Calculated properties

With LAK + Landauer transport, we obtain for the Ti-decorated Σ3(112)/[1-10] STGB in fcc-Ir (replacing Ir, 1.38 solute atoms per nm²) (remark: the same calculation in r2SCAN missed its lab check on pure metals' clean boundaries; the solute hardly binds there; the solute's site lies off the boundary plane; may not be converged) a solute contribution to the specific grain boundary resistance of 0.086 fΩ m², a specific resistance of 0.689 fΩ m², an electron reflection coefficient R (mean) of 57.5 % and a Landauer conductance per unit cross-sectional area of 0.8342 ×10¹⁵ S/m².
Calculations on Mg at the Σ3 (112)[1-10] twin (coherent, symmetric tilt) in bcc W (replacing W, 1.36 solute atoms per nm²) with PBEsol with spin–orbit coupling + Landauer transport (remark: the same calculation in r2SCAN missed its lab check on pure metals' clean boundaries; the functionals differ widely on the added resistance; may not be converged) yield a solute contribution to the specific grain boundary resistance of 0.1 fΩ m², a specific resistance of 1.29 fΩ m², an electron reflection coefficient R (mean) of 50.3 % and a Landauer conductance per unit cross-sectional area of 0.3890 ×10¹⁵ S/m².
With LAK + Landauer transport, we obtain for Sc at the grain boundary of a Σ3 (110) twist bicrystal of bcc Mo (replacing Mo, 2.37 solute atoms per nm²) (remark: the same calculation in r2SCAN missed its lab check on pure metals' clean boundaries; the solute hardly binds there; the solute's site lies off the boundary plane; the solute changed the boundary's structure; may not be converged) a solute contribution to the specific grain boundary resistance of 0.229 fΩ m², a specific resistance of 1.02 fΩ m², an electron reflection coefficient R (mean) of 53.2 % and a Landauer conductance per unit cross-sectional area of 0.5209 ×10¹⁵ S/m².
With r2SCAN + Landauer transport, we obtain for Al on Ti sites of the (131) twin boundary in the C54 polymorph of TiSi2 (1.37 solute atoms nm⁻², cell setting with a shortest and c longest) (remark: this method missed its lab check on pure metals' clean boundaries; may not be converged) a solute contribution to the specific grain boundary resistance of -0.18 fΩ m², a specific resistance of 1.77 fΩ m², an electron reflection coefficient R (mean) of 52.4 % and a Landauer conductance per unit cross-sectional area of 0.2968 ×10¹⁵ S/m².
With PBEsol + Landauer transport, we obtain for W substituting for Al at the Σ5 (210)[001] symmetric tilt grain boundary in CsCl-type NiAl (5.45 solute atoms per nm²) (remark: the same calculation in r2SCAN missed its lab check on pure metals' clean boundaries; may not be converged) a solute contribution to the specific grain boundary resistance of 0.706 fΩ m², a specific resistance of 1.49 fΩ m², an electron reflection coefficient R (mean) of 60.3 % and a Landauer conductance per unit cross-sectional area of 0.4052 ×10¹⁵ S/m².
With LAK + Landauer transport, we obtain for S at the (20-21)[1-210] symmetric tilt grain boundary in hcp Ru (replacing Ru, 1.39 solute atoms per nm²) (remark: the same calculation in r2SCAN missed its lab check on pure metals' clean boundaries; may not be converged) a solute contribution to the specific grain boundary resistance of 0.064 fΩ m², a specific resistance of 0.530 fΩ m², an electron reflection coefficient R (mean) of 44.4 % and a Landauer conductance per unit cross-sectional area of 0.8378 ×10¹⁵ S/m².
Calculations on the Cl impurity in the coherent twin boundary (Σ3 [1-10](111) symmetric tilt) of FCC Rh (replacing Rh, 5.33 solute atoms per nm²) with r2SCAN + Landauer transport (remark: this method missed its lab check on pure metals' clean boundaries; may not be converged) yield a solute contribution to the specific grain boundary resistance of 0.292 fΩ m², a specific resistance of 0.366 fΩ m², an electron reflection coefficient R (mean) of 44.8 % and a Landauer conductance per unit cross-sectional area of 1.225 ×10¹⁵ S/m².
Calculations on H at the Σ19 symmetric tilt GB in fcc Cu with boundary plane (331) and tilt axis [1-10] (interstitial solute, areal density 0.9 nm⁻²) with PBEsol + Landauer transport (remark: the same calculation in r2SCAN missed its lab check on pure metals' clean boundaries; may not be converged) yield a solute contribution to the specific grain boundary resistance of 0.012 fΩ m², a specific resistance of 0.264 fΩ m², an electron reflection coefficient R (mean) of 23.4 % and a Landauer conductance per unit cross-sectional area of 0.8868 ×10¹⁵ S/m².
With LAK + Landauer transport, we obtain for phosphorus substituted for silicon at the (111) twin boundary in MnP-structured NiSi (boundary loaded with 0.88 solute atoms per nm²) (remark: the same calculation in r2SCAN missed its lab check on pure metals' clean boundaries; may not be converged) a solute contribution to the specific grain boundary resistance of -0.020 fΩ m², a specific resistance of 1.61 fΩ m², an electron reflection coefficient R (mean) of 49.4 % and a Landauer conductance per unit cross-sectional area of 0.3072 ×10¹⁵ S/m².
Calculations on Cu at the Σ19 (331)[1-10] symmetric tilt grain boundary in fcc Al (interstitial, 2.88 solute atoms per nm²) with PBEsol + Landauer transport (remark: the same calculation in r2SCAN missed its lab check on pure metals' clean boundaries; may not be converged) yield a solute contribution to the specific grain boundary resistance of 0.053 fΩ m², a specific resistance of 0.391 fΩ m², an electron reflection coefficient R (mean) of 36.3 % and a Landauer conductance per unit cross-sectional area of 0.9284 ×10¹⁵ S/m².
Calculations on θ-CuAl2 symmetric tilt grain boundary (112)[1-10] with substitutional Mg on Al sites (boundary loaded with 1.21 solute atoms per nm²) with r2SCAN + Landauer transport (remark: this method missed its lab check on pure metals' clean boundaries; may include another fault beside the boundary; a lower structure may exist; may not be converged) yield a solute contribution to the specific grain boundary resistance of 0.021 fΩ m², a specific resistance of 0.609 fΩ m², an electron reflection coefficient R (mean) of 37.7 % and a Landauer conductance per unit cross-sectional area of 0.6195 ×10¹⁵ S/m².
Calculations on Al-site Ru in the Σ5 (210)/[001] symmetric tilt GB of RuAl with the CsCl structure (boundary loaded with 0.84 solute atoms per nm²) with LDA + Landauer transport (remark: the same calculation in r2SCAN missed its lab check on pure metals' clean boundaries; what a magnetic solute adds depends strongly on the functional; the functionals differ on the solute's moment; may not be converged; its magnetic state is unsure) yield a solute contribution to the specific grain boundary resistance of 0.080 fΩ m², a specific resistance of 1.76 fΩ m², an electron reflection coefficient R (mean) of 70.2 % and a Landauer conductance per unit cross-sectional area of 0.3988 ×10¹⁵ S/m².
With PBEsol + Landauer transport, we obtain for Ti substituting for Al at the Σ3 (112)[1-10] symmetric tilt grain boundary of L1₂ Al3Sc (boundary loaded with 1.22 solute atoms per nm²) (remark: the same calculation in r2SCAN missed its lab check on pure metals' clean boundaries; may not be converged) a solute contribution to the specific grain boundary resistance of -0.020 fΩ m², a specific resistance of 1.72 fΩ m², an electron reflection coefficient R (mean) of 49.2 % and a Landauer conductance per unit cross-sectional area of 0.2866 ×10¹⁵ S/m².